Relaxed structures from a DFT study of an O vacancy near the interface of Al2O3/SiO2 on Si(001)

They can include metastable forms and reference structures, such as a clean host or a free molecule. Learned potentials proposed many of the starting structures, and made any amorphous part.

A periodic cell (Al84H8O237Si236), relaxed in HSE06:
565
Lattice="10.8885 10.8885 0 -10.8885 10.8885 0 -0.3053 0.1939 35.7492" pbc="T T T"
Si -3.803 7.066 0.093
Si 1.034 6.547 0.281
Si 9.167 9.27 0.312
Si 1.038 17.422 0.266
Si -1.649 9.356 0.405
Si -4.298 12.031 0.417
Si 6.598 11.994 0.404
Si -1.065 4.258 0.534
Si 4.311 9.906 0.548
Si -7.295 14.429 0.544
Si 3.601 14.424 0.54
Si -1.049 15.12 0.519
Si -6.572 9.93 0.559
Si -8.894 12.665 0.627
Si 2.001 12.657 0.632
Si -5.413 8.14 1.534
Si 5.467 8.086 1.478
Si 2.665 5.412 1.609
Si -2.728 5.508 1.607
Si -0.012 8.186 1.647
Si 2.679 16.304 1.601
Si -2.749 16.37 1.556
Si -0.05 19.056 1.6
Si 8.133 10.826 1.724
Si -5.469 13.585 1.747
Si 5.441 13.579 1.725
Si 0.14 2.696 1.76
Si -2.75 10.891 1.76
Si 0.157 13.587 1.775
Si -8.038 11.002 2.012
Si 2.868 10.996 2.013
Si -6.791 6.792 2.914
Si 4.093 6.784 2.909
Si -1.322 1.324 3.004
Si -4.068 4.123 2.98
Si -1.37 6.834 3.047
Si 6.771 9.44 3.024
Si -1.309 12.244 3.038
Si -4.069 15.012 2.977
Si -1.39 17.701 3.01
Si 1.341 20.404 3.019
Si 1.393 4.118 3.137
Si -4.107 9.486 3.056
Si 1.369 9.526 3.053
Si 1.411 15.014 3.138
Si -6.681 12.317 3.316
Si 4.227 12.318 3.304
Si -2.688 2.73 4.338
Si -8.145 8.144 4.338
Si -5.439 5.466 4.354
Si -0.019 5.46 4.43
Si 2.761 8.141 4.354
Si -2.713 8.182 4.423
Si -10.881 10.879 4.407
Si 0.016 10.888 4.424
Si -2.688 13.637 4.356
Si -0.024 16.349 4.414
Si -5.44 16.354 4.351
Si -2.719 19.048 4.405
Si -5.371 10.839 4.517
Si 5.524 10.82 4.495
Si -8.125 13.688 4.524
Si 2.779 13.686 4.519
Si 1.391 6.808 5.748
Si 1.381 17.698 5.739
Si -1.361 4.071 5.769
Si -4.081 6.811 5.751
Si -6.806 9.495 5.779
Si -1.346 9.54 5.783
Si 4.095 9.494 5.785
Si 6.893 12.243 5.761
Si -9.517 12.258 5.773
Si -3.997 12.258 5.774
Si 1.383 12.266 5.779
Si -6.753 15.038 5.82
Si -1.357 14.973 5.777
Si 4.139 15.038 5.822
Si -4.083 17.694 5.752
Si -1.354 20.417 5.766
Si 0.021 2.728 7.146
Si -2.718 5.453 7.115
Si -5.429 8.155 7.147
Si 0.036 8.172 7.11
Si -8.154 10.891 7.12
Si 2.742 10.892 7.122
Si -5.385 13.619 7.111
Si 0.026 13.622 7.148
Si 5.508 13.61 7.103
Si -2.718 16.346 7.123
Si 2.737 16.372 7.15
Si 0.03 19.061 7.104
Si 2.742 5.482 7.157
Si 5.467 8.154 7.152
Si -2.672 10.909 7.162
Si 8.217 10.9 7.154
Si -1.315 1.357 8.515
Si -4.068 4.099 8.479
Si 1.39 4.102 8.511
Si -6.802 6.827 8.521
Si -1.329 6.812 8.47
Si 4.091 6.828 8.525
Si -9.502 9.522 8.474
Si -4.052 9.534 8.498
Si 1.392 9.523 8.477
Si 6.841 9.532 8.501
Si -6.766 12.26 8.455
Si -1.313 12.252 8.518
Si 4.127 12.26 8.456
Si -4.068 14.992 8.485
Si 1.391 14.995 8.513
Si -1.329 17.705 8.474
Si -2.685 2.761 9.813
Si -5.451 5.44 9.85
Si -10.843 10.856 9.85
Si -5.45 10.88 9.837
Si 0.048 10.858 9.849
Si 5.441 10.879 9.839
Si -8.091 13.632 9.842
Si 2.799 13.633 9.84
Si -2.685 13.652 9.816
Si 0.031 5.487 9.872
Si -8.159 8.19 9.877
Si -2.667 8.172 9.859
Si 2.733 8.19 9.88
Si -5.449 16.332 9.857
Si 0.031 16.378 9.874
Si -2.665 19.063 9.865
Si -9.435 12.213 11.135
Si 1.455 12.215 11.134
Si -4.078 12.291 11.108
Si 6.812 12.291 11.109
Si -1.342 4.114 11.195
Si -4.077 6.806 11.169
Si -6.8 9.524 11.248
Si -1.342 15.005 11.197
Si -4.075 17.697 11.174
Si 1.385 6.853 11.277
Si -1.268 9.49 11.256
Si 4.09 9.525 11.251
Si -6.795 15.016 11.278
Si 4.094 15.016 11.277
Si 1.385 17.743 11.278
Si -1.266 20.379 11.262
Si 0.119 2.724 12.409
Si -2.689 10.953 12.405
Si 8.2 10.955 12.408
Si 0.119 13.613 12.409
Si -2.747 5.466 12.55
Si -5.378 13.62 12.543
Si 5.511 13.62 12.542
Si -5.427 8.126 12.57
Si 5.463 8.128 12.575
Si -8.163 10.89 12.61
Si 2.726 10.891 12.609
Si -2.746 16.356 12.554
Si 2.719 5.509 12.681
Si 2.719 16.398 12.681
Si 0.077 8.161 12.758
Si 0.079 19.049 12.762
Si -1.288 1.422 13.695
Si -4.034 9.606 13.736
Si 6.855 9.608 13.739
Si -1.289 12.309 13.692
Si 1.286 4.07 13.925
Si -6.776 12.293 13.867
Si 4.113 12.293 13.866
Si 1.286 14.958 13.925
Si -4.027 4.059 13.953
Si -1.399 6.715 14.007
Si -4.027 14.948 13.955
Si -1.397 17.604 14.011
Si -6.733 6.818 14.096
Si 4.155 6.818 14.097
Si -9.435 9.607 14.169
Si 1.452 9.606 14.166
Si -2.227 3.044 15.076
Si -2.514 8.495 15.089
Si -5.486 10.803 15.098
Si 5.402 10.804 15.1
Si -2.227 13.93 15.075
Si -2.512 19.386 15.091
Si -0.557 4.843 15.199
Si -0.332 10.814 15.217
Si 10.558 10.816 15.22
Si -7.971 13.831 15.174
Si 2.918 13.831 15.172
Si -0.557 15.73 15.2
Si -5.637 15.981 15.338
Si 5.251 15.98 15.335
Si -7.693 8.537 15.438
Si 3.194 8.537 15.436
O -1.286 9.51 15.368
O -1.284 20.399 15.37
O -6.507 9.629 15.598
O 4.379 9.63 15.597
O -6.864 14.947 15.594
O 4.024 14.947 15.594
H -4.832 11.412 16.282
H 6.053 11.413 16.285
O -2.597 13.103 16.464
O 8.293 13.107 16.466
H -0.168 5.158 16.601
O -3.175 8.339 16.584
O 7.715 8.343 16.585
O -8.556 13.256 16.585
O 2.333 13.253 16.583
H -0.167 16.042 16.603
O -0.458 0.648 16.69
O -0.459 11.535 16.688
O -5.08 5.348 16.84
O -5.083 16.239 16.845
O -7.959 8.172 17.031
O 2.926 8.174 17.03
Si -1.703 12.217 17.5
Si 9.187 12.22 17.502
Si -2.806 7.828 18.045
Si -2.805 18.719 18.046
O -3.008 6.247 18.059
O -3.007 17.138 18.058
O -7.049 10.406 18.242
O 3.843 10.404 18.241
Si -8.305 13.271 18.171
Si 2.583 13.268 18.169
Si -4.382 5.416 18.282
O -2.571 11.164 18.346
O 8.318 11.169 18.349
Si -4.381 16.308 18.285
Si -7.626 8.905 18.435
Si 3.262 8.904 18.433
O -1.071 2.428 18.512
O -6.735 12.896 18.538
O 4.152 12.894 18.538
O -1.074 13.313 18.511
O -1.314 8.066 18.625
O -1.314 18.957 18.626
O 2.317 3.836 18.856
O -9.255 12.185 18.887
O 1.633 12.182 18.885
O 2.314 14.722 18.853
O -3.944 4.022 18.971
O -3.942 14.913 18.974
O -3.805 8.65 19.146
O 7.084 8.653 19.145
O -9.041 9.034 19.236
O 1.847 9.037 19.236
Si -6.557 11.493 19.315
Si 4.332 11.491 19.314
O -5.216 6.154 19.405
O 5.679 6.157 19.412
O -6.676 8.269 19.525
O 4.209 8.263 19.522
Al -3.283 10.363 19.691
Al 7.606 10.365 19.693
O -5.051 11.13 19.893
O 5.837 11.13 19.895
Si -0.937 2.717 20.068
Al -5.151 7.725 20.06
Al 5.738 7.731 20.061
Si -0.94 13.603 20.067
O 0.103 3.913 20.28
Si -1.212 8.026 20.253
O 0.1 14.799 20.276
Si 1.714 14.922 20.349
Si -1.213 18.918 20.254
Si 1.717 4.036 20.352
Si -3.812 3.806 20.569
O -1.717 9.552 20.623
O 9.172 9.556 20.623
Al -9.345 11.918 20.582
Al 1.541 11.914 20.58
Si -3.812 14.695 20.571
O -7.395 11.6 20.749
O 3.492 11.596 20.747
O -0.34 1.333 20.82
O -2.345 3.096 20.751
Si 1.562 8.78 20.776
O -0.342 12.219 20.817
O -2.347 13.982 20.752
Si 1.563 19.669 20.776
O -1.963 6.803 20.897
O 0.26 7.894 20.862
O -1.965 17.696 20.899
O 0.258 18.786 20.866
O 2.154 5.42 20.961
O -4.98 13.711 21.04
O 5.91 13.709 21.04
O 2.149 16.307 20.957
O 2.147 2.673 21.25
O 2.144 13.559 21.246
O -3.09 11.355 21.293
O 7.799 11.358 21.296
Al -4.646 12.077 21.414
Al 6.242 12.077 21.417
O -9.498 10.276 21.495
O 1.386 10.274 21.496
O -3.728 5.048 21.637
Al -1.402 10.981 21.648
O -3.727 15.936 21.642
O -4.844 7.975 21.75
O 6.045 7.992 21.747
Al 9.487 10.984 21.651
O 2.527 8.154 21.934
O 2.526 19.04 21.933
Al -2.085 5.633 22.163
Al 2.854 6.388 22.181
Al -7.338 12.82 22.24
Al 3.548 12.815 22.236
Al -2.084 16.525 22.164
Al 2.847 17.273 22.18
O 4.476 5.832 22.517
O 4.469 16.716 22.513
O -5.738 12.048 22.789
O 5.146 12.047 22.789
O -1.028 4.535 22.908
O -1.027 15.423 22.904
Al -4.631 5.963 23.047
Al -8.539 9.933 23.063
Al 2.349 9.929 23.064
Al -4.627 16.849 23.056
Al -5.32 8.631 23.249
Al 5.572 8.636 23.251
O -0.891 10.891 23.254
O 10.003 10.891 23.255
O -8.289 11.719 23.385
O 2.594 11.716 23.38
O -6.843 9.544 23.526
O 4.046 9.544 23.527
O 3.355 14.053 23.549
O -2.823 6.451 23.555
O -7.528 14.057 23.555
O -2.821 17.338 23.559
O 2.334 5.84 23.791
O 2.324 16.723 23.788
Al 4.013 4.774 23.942
Al 4.012 15.657 23.934
O -4.491 9.996 24.094
O 6.397 10.002 24.101
O -5.009 15.442 24.078
O 5.879 15.439 24.069
Al -5.961 11.002 24.166
Al 4.924 11.003 24.168
O 0.512 2.478 24.258
O -5.092 7.277 24.297
O 5.804 7.283 24.3
O 0.501 13.365 24.257
Al -0.762 3.754 24.39
Al -0.772 14.643 24.387
Al -0.694 1.17 24.489
O -0.141 7.54 24.483
Al -0.704 12.057 24.49
Al -8.675 13.087 24.532
Al 2.203 13.084 24.521
O -0.146 18.431 24.48
O -9.216 9.432 24.622
O 1.672 9.432 24.626
Al -1.876 7.215 24.799
Al -1.879 18.109 24.804
O -1.915 2.373 24.912
Al 1.048 6.296 24.858
O -1.926 13.263 24.909
Al 1.036 17.18 24.853
O -2.046 8.954 25.036
O -2.046 19.849 25.04
Al -0.134 9.276 25.243
Al -0.131 20.166 25.243
O -0.044 4.98 25.433
O -0.065 15.873 25.434
Al -3.557 9.634 25.55
Al 7.334 9.643 25.557
O 4.102 4.728 25.722
Al -7.744 9.405 25.685
Al 3.141 9.403 25.693
O -6.722 10.961 25.749
O -10.985 11.06 25.737
O -0.112 11.057 25.738
O 4.102 15.614 25.712
O 4.161 10.962 25.75
Al -4.952 15.156 25.812
Al 5.94 15.154 25.804
O -7.123 7.785 25.933
O 3.771 7.787 25.943
Al -5.483 7.206 26.023
Al 5.413 7.218 26.026
O -5.101 13.222 25.992
O 5.788 13.223 25.997
Al -3.25 13.035 26.223
Al 7.647 13.036 26.227
O -8.207 13.087 26.236
O 2.666 13.079 26.224
O -3.186 11.137 26.321
O 7.709 11.144 26.327
O -3.268 3.945 26.379
O -3.274 14.835 26.389
O 1.508 6.568 26.545
O -2.029 6.759 26.523
O 1.495 17.457 26.539
O -2.037 17.658 26.532
O -4.639 8.675 26.633
O 6.254 8.684 26.642
O -4.593 5.86 26.727
O -4.597 16.755 26.734
Al -6.552 12.62 26.84
Al 4.326 12.622 26.833
O -0.147 9.085 27.052
O -0.142 19.974 27.05
Al 0.291 5.363 27.216
Al 0.276 16.258 27.219
Al 3.339 4.711 27.272
Al -2.894 5.395 27.328
O -8.387 9.228 27.34
O 2.498 9.223 27.348
Al 3.324 15.597 27.254
Al -2.904 16.292 27.331
Al -10.692 11.019 27.475
Al 0.173 11.007 27.479
Al 2.639 18.349 27.548
O 1.66 4.241 27.587
Al 2.644 7.459 27.568
O 1.643 15.127 27.566
O -0.031 2.088 27.716
Al -1.281 7.94 27.732
O -0.06 12.974 27.708
Al -1.282 18.842 27.738
O -1.222 4.528 27.828
O -1.242 15.428 27.837
Al 1.688 2.438 27.909
Al 1.662 13.32 27.881
O 3.914 6.215 27.991
O -2.774 12.807 27.964
O 8.133 12.816 27.968
O -6.698 14.221 28.021
O 4.163 14.213 28.003
O 3.907 17.102 27.966
Al -2.757 10.977 28.068
Al 8.141 10.983 28.075
O -9.098 11.489 28.087
O 1.768 11.484 28.076
O -2.693 8.916 28.243
O 8.197 8.938 28.25
Al -1.395 2.877 28.445
Al -4.471 8.765 28.437
Al 6.417 8.782 28.448
O -6.505 11.605 28.415
O 4.367 11.61 28.412
Al -1.421 13.767 28.439
O -0.308 6.633 28.489
Al -7.835 10.371 28.507
Al 3.036 10.378 28.509
O -0.318 17.528 28.497
O -1.105 10.866 28.731
O 9.803 10.875 28.719
O -6.232 9.039 28.89
O 4.653 9.052 28.898
O -4.203 10.724 29.012
O 6.682 10.745 29.009
O -2.79 5.756 29.341
O -4.838 7.136 29.425
O 2.338 7.257 29.44
O -2.805 16.666 29.377
O 2.325 18.137 29.416
O 6.052 7.161 29.452
O 2.294 2.763 29.723
Al -0.958 5.321 29.675
Al -6.75 6.73 29.691
Al 4.155 6.745 29.713
Si -5.403 11.596 29.718
Si 5.475 11.61 29.711
O 2.246 13.628 29.692
Al -0.994 16.206 29.675
Al -6.818 14.182 29.801
Al 4.023 14.164 29.776
O -1.473 3.569 30.067
O -1.53 14.454 30.057
O -8.036 9.886 30.211
O 2.842 9.901 30.215
O -5.507 13.101 30.233
O 5.356 13.115 30.223
O 0.799 15.742 30.242
O 0.848 4.876 30.279
Si -0.936 10.773 30.38
Si 9.997 10.786 30.362
O 4.099 15.91 30.438
O 4.175 5.045 30.483
Si -3.767 6.47 30.463
Si -6.553 9.243 30.519
Si 4.33 9.265 30.524
Si -3.761 17.409 30.506
O -1.213 9.237 30.732
O -10.281 11.107 30.697
O 0.567 11.074 30.713
Al 1.231 17.595 30.727
O -1.133 20.129 30.701
Al 1.264 6.717 30.773
O -5.728 10.562 30.95
O 5.154 10.584 30.949
O 8.982 11.837 30.948
Si 1.369 14.344 30.946
Si 1.435 3.487 30.985
O -0.607 6.656 30.999
O -1.952 11.83 30.957
O -0.622 17.544 31
O -6.535 7.819 31.175
O 4.359 7.85 31.195
O -3.019 7.636 31.284
O -3.005 18.622 31.256
Al -1.398 2.529 31.5
Al -9.168 10.136 31.518
Al 1.704 10.128 31.524
Al -1.473 13.421 31.493
Si -1.474 7.916 31.582
Si -1.453 18.834 31.569
O -4.308 5.596 31.721
O 0.314 2.729 31.791
O 0.247 13.597 31.761
O -4.256 16.597 31.826
O 2.694 14.511 31.933
O 2.768 3.658 31.969
Si 3.457 5.134 32.045
O 1.191 8.443 31.955
Si 3.374 15.984 31.99
O 2.236 17.054 32.028
O 1.203 19.347 31.955
O 2.297 6.185 32.059
O -2.549 2.883 32.68
O -8.277 10.938 32.734
O 2.604 10.938 32.731
O -2.631 13.813 32.661
O -1.067 8.054 33.141
O 4.457 16.209 33.128
O -1.056 18.963 33.131
O 4.523 5.412 33.205
Si -4.842 5.543 33.286
Si -4.774 16.597 33.431
Si 0.503 8.37 33.467
Si 0.518 19.263 33.463
O -4.28 4.257 34.035
O 0.629 9.89 33.99
O 0.642 20.773 34.016
Si -3.161 3.099 34.105
Si -3.161 14.037 34.119
O -4.19 15.287 34.148
Si -8.874 10.768 34.198
Si 2.002 10.769 34.193
O -4.562 6.77 34.323
O 1.12 7.355 34.549
O 1.126 18.23 34.535
O 6.995 12.711 34.781
O -3.944 12.788 34.789
H 9.389 10.212 34.908
O -9.311 12.159 34.884
O 1.567 12.155 34.888
H -7.25 14.841 34.873
H 3.631 14.837 34.866
H -1.427 10.283 34.991
O -1.971 3.577 35.075
O -7.878 9.818 35.059
O 2.989 9.81 35.056
O -1.9 14.405 35.052
O 7.801 8.354 35.437
O -3.014 8.432 35.572
O -0.346 16.446 35.647
O -0.358 5.578 35.66
O -5.727 11.127 35.714
O 5.148 11.111 35.697
Si -4.175 18.033 35.689
